bare TiSi2 (001) substrate (C54 phase), F atom (bonded to Ti of the surface; one of 3 alike) of reacted hexafluorobutadiene (split into C4F3 (on Si and Ti) and 3 × F (on Ti)), coverage 0.64 per nm² by r2SCAN on r2SCAN+rVV10 geometries (remark: the thin slab distorts; the surface is metastable, as it has a lower form; other products may be lower) => Bader charge on F in the ground state -0.68 e, QTAIM charge of F in the presence of the core hole, including the hole's charge -0.01 e, Bader electrons gained by the adsorbate upon core-hole creation (overestimates the charge transfer) 0.46, full span of initial-state F 1s XPS shifts within the set of like atoms (highest − lowest) 0.15 eV
LiNi2Si (space group Fm-3m), r2SCAN structure by HSE06 + Boltzmann transport with a constant mean free path (remark: not checked against measurements) => three-axis-averaged transverse orbital Δρ/ρ(0) at Bℓ = 100 T nm (ℓ the mean free path) 0.74 %, three-axis-averaged transverse orbital Δρ/ρ(0) at Bℓ = 1000 T nm (ℓ the mean free path) 19 %, orbital Δρ/ρ (B ∥ I, three-axis average, Bℓ = 100 T nm) 0.13 %, orbital Δρ/ρ (B ∥ I, three-axis average, Bℓ = 1000 T nm) 3.8 %
gas-phase ion-pair formation e⁻ + SiMeCl2 → SiCl2⁻ + CH3⁺ + e⁻ by ωB97M-V//ωB97X-D3(BJ) (remark: not checked against measurements) => thermochemical threshold Eth(0 K) 10.56 eV
adsorbate-free Cu(100) surface, ordered monolayer of the thiol C4H10S (R-SH → RS* + ½ H2, R = butyl), 4.51 molecules per nm², 2 per cell by BEEF-vdW on rev-vdW-DF2 geometries (remark: not checked against measurements; without the metal adatoms that real thiolates bind) => average reaction energy per adsorbate (uncoated surface and gas as reference, negative = favourable) -1.29 eV
layered hexagonal (held flat) AlN with Be on 4.17% of the cation sites and Hf on 4.17% of the cation sites, stress-free, one quasi-random Al44Be2Hf2N48 cell by r2SCAN+rVV10 => cell volume normalised by the number of cation sites 19.63 Å3, axial ratio c/a 1.268
cubic Au (space group Fm-3m, No. 225), H_i migration by PBEsol on rescaled r2SCAN geometries (remark: the same calculation in r2SCAN missed its lab check on activation energies) => Em (3D diffusion, without ZPE) 0.11 eV, 3D diffusion barrier with r2SCAN zero-point correction 0.10 eV
the reaction C6H6* → cyclo[CCHCHCHCHCH]* + H* on Si-terminated tetragonal MoSi2(112) by optB88-vdW//rev-vdW-DF2 (remark: the same calculation in rev-vdW-DF2 missed its lab check) => activation barrier relative to the adsorbed reactant 1.31 eV, apparent activation barrier, referenced to the gas-phase reactant 0.44 eV
diamond cubic Si (space group Fd-3m, No. 227), interstitial Ru, charge -1, spin 1/2, about D2d symmetry, nucleus: Si with 4 Si at 2.31 to 2.38 Å and 1 Ru at 2.44 Å, 2.44 Å from the atom with the most spin, mean of 4 alike by r2SCAN on HSE06 geometries (remark: the isotropic part lacks core polarization) => isotropic hyperfine constant a(²⁹Si) -18.6 MHz, ²⁹Si anisotropic hyperfine parameter b (with A∥ = a + 2b) -9.01 MHz
amorphous In-Ga-Zn oxide (In:Ga:Zn = 1:3:6), Zn atom (with a share of the trapped electrons; neighbours O at 2.02, 2.05 and 2.07 Å; nearest metal Zn at 2.51 Å; 5.13 Å from the defect) at interstitial H (charge -1; as a hydroxyl; nearest metals Zn at 2.5 Å, Zn at 2.6 Å, Zn at 2.7 Å, Ga at 2.8 Å and Ga at 2.8 Å) by LAK ΔSCF on r2SCAN geometries (remark: not checked against measurements; a learned potential made the glass; metals trap two of the electrons, and in HSE06 such forms are almost never as stable as charge +1; without the cell's charged background, about 0.2 eV higher per unit of positive charge) => Zn 2p XPS binding energy shift vs. the mean over Zn atoms in the defect-free film 0.13 eV
Ar + Sr system (two neutral atoms in free space), lowest electronic state found, spin-unrestricted by scalar-relativistic r2SCAN => ⟨S²⟩ value at R = 0.25 Å 0.00, ⟨S²⟩ value at R = 0.3 Å 0.00, ⟨S²⟩ value at R = 0.35 Å 0.00, ⟨S²⟩ value at R = 0.4 Å 2.00, ⟨S²⟩ value at R = 0.45 Å 0.00, ⟨S²⟩ value at R = 0.5 Å 0.00
hexagonal Pd2Si (space group P-62m, No. 189), F_i migration, in the fastest direction, along [001] by RPBE + harmonic transition-state theory on rescaled r2SCAN geometries and vibrations (remark: not checked against measurements) => log₁₀[D(100 °C)/(m² s⁻¹)] -24.3, log₁₀[D(400 °C)/(m² s⁻¹)] -16.3, log₁₀[D(800 °C)/(m² s⁻¹)] -12.6, diffusion Ea (local Arrhenius slope, 400 °C) 1.33 eV, log₁₀[D₀/(m² s⁻¹)] at 400 °C -6.3
alpha-Al2O3 (space group R-3c, No. 167), interstitial H adjacent to substitutional Ge on the Al site, charge -2, C3 symmetry, atom: the defect's H, with 1 Ge and 1 Al as neighbours by DFT-r2SCAN => largest principal self-force constant with all other atoms frozen 21.9 eV/Å², intermediate principal value of the onsite force-constant tensor Φii (all other atoms clamped) 5.22 eV/Å², minimum principal value of the onsite force-constant tensor Φii (all other atoms clamped) 5.18 eV/Å², decrease in harmonic zero-point energy on replacing hydrogen with deuterium 86 meV